Calculated properties

Calculations on Al<sub>4</sub>GaN<sub>2</sub>As<sub>3</sub> [I-4m2] (at 12 GPa) with DFT (r2SCAN) yield a volume change of -9.288 %.
With HSE06+D3, we obtain for AsCl<sub>3</sub> [R-3] (at 2 GPa) a volume change of -22.62 %.
With HSE06+D3, we obtain for beta-KrF<sub>2</sub> (at 4 GPa) a volume change of -17.88 %.
With DFT (r2SCAN), we obtain for Sn<sub>4</sub>C<sub>2</sub>TeSe [P-6m2] (at 3 GPa) a volume change of -3.293 %.
With DFT (r2SCAN), we obtain for Cu<sub>3</sub>MoTi<sub>3</sub> [R3m] (at 3 GPa) a volume change of -2.075 %.
Calculations on W<sub>3</sub>S<sub>2</sub>Se<sub>2</sub>Te<sub>2</sub> [P3m1] (at 1.5 GPa) with HSE06+D3 yield a volume change of -3.496 %.
With DFT (PBEsol), we obtain for Pt3Ni4Cu [I4/mmm] (at 5 GPa) a volume change of -2.047 %.
With DFT (r2SCAN), we obtain for ilmenite TiNiO<sub>3</sub> [R-3] (at 4 GPa) a volume change of -1.887 %.
Calculations on Ti3MoPd2 [P-3m1] (at 16 GPa) with DFT (r2SCAN) yield a volume change of -7.441 %.
Calculations on Sn<sub>5</sub>S<sub>2</sub>SeTe<sub>2</sub> [R-3m] (at 6 GPa) with DFT (r2SCAN) yield a volume change of -9.199 %.
Calculations on WZnN<sub>2</sub> [P6<sub>3</sub>mc] (at 20 GPa) with DFT (r2SCAN) yield a volume change of -6.225 %.
Calculations on InMg<sub>2</sub>SrGe [I4mm] (at 1.5 GPa) with DFT (r2SCAN) yield a volume change of -3.058 %.
With DFT (r2SCAN), we obtain for Co<sub>8</sub>Ru<sub>4</sub>W<sub>2</sub>MoNb [I4mm] (at 2.5 GPa) a volume change of -0.837 %.
Calculations on VWS3Se [P3m1] (at a pressure of 6 GPa) with r2SCAN+D3(BJ) yield a volume change of -8.884 %.
Calculations on NiPtFe<sub>2</sub>N [P4/mmm] (at 5 GPa) with DFT (PBEsol) yield a volume change of -1.936 %.
Calculations on NbPbNO<sub>2</sub> [P4/mmm] (at 3 GPa) with DFT (r2SCAN) yield a volume change of -1.414 %.
With DFT (r2SCAN), we obtain for Al<sub>5</sub>FeHf [P4/mmm] (at 2.5 GPa) a volume change of -1.924 %.
With DFT (r2SCAN), we obtain for ReCsCl<sub>6</sub> [R-3m] (at 1 GPa) a volume change of -6.450 %.
Calculations on SnSb<sub>2</sub>Te<sub>4</sub> [R-3m] (at 4.5 GPa) with r2SCAN+rVV10 yield a volume change of -9.131 %.
Calculations on C<sub>15</sub>H<sub>10</sub>O<sub>2</sub> [P-1] (at 2 GPa) with r2SCAN+D3(BJ) yield a volume change of -9.949 %.
Calculations on HgPb<sub>3</sub>Te<sub>4</sub> [P4/mmm] (at 4 GPa) with DFT (r2SCAN) yield a volume change of -7.603 %.
Calculations on BaFeRhO6 [P312] (at 3 GPa) with DFT (PBEsol) (remark: doubtful) yield a volume change of -3.067 %.
Calculations on PbRuBa<sub>2</sub>S<sub>6</sub> [P4/mmm] (at 1 GPa) with DFT (r2SCAN) yield a volume change of -1.631 %.
Calculations on α-alane (AlH<sub>3</sub>) (at 20 GPa) with DFT (PBEsol) yield a volume change of -23.97 %.